First-principles data

Q: What does DFT (PBE) give for YV2Fe10 (Immm)?
A: The enthalpy of formation is -0.07 eV/atom.

Q: What does SevenNet-l3i5 (machine-learned potential) give for CuAuSn (I4/mmm) (+3% biaxial strain in the (001) plane)?
A: The average volume per atom is 19.4 A^3/atom.

Q: What does DFT (LDA) give for CoRhSi2Sr2 (P-4m2, no. 115) ((001) plane strained biaxially by +3.6%, remaining dimensions unchanged)?
A: The calculated band gap E_g is 0.00 eV.

Task: estimate the hybrid DFT (HSE06) result for Al6CoGe2 (P-6, no. 174) (-4.5% [11-20] uniaxial strain).
Answer: electronic density of states near the Fermi level (within about 0.2 eV) 0.268 states/eV per atom

Q: What does PBEsol+DMFT give for MnAu6Ag2 (C2/m) (+2.4% biaxial strain in the (100) plane)?
A: The highest long-lived on-site d-electron moment in the paramagnetic (PM) phase is 3.951 μB and the largest unscreened (instantaneous) d-shell local moment is 4.026 μB.

Task: estimate the MACE-MPA-0 (machine-learned potential) result for SrRh2SiGe (Cm).
Answer: shear sound speed (polycrystalline) 2.638 km/s and Debye temperature Θ_D from the average sound velocity 326.1 K

Task: estimate the HSE06+D3 result for C14Cl8S2 (P21/c, no. 14).
Answer: calculated smallest direct gap 3.100 eV

Q: What does DFT (r2SCAN) give for Cu2Pt9Ti (P4/mmm, no. 123)?
A: The average volume per atom is 14.7 A^3/atom.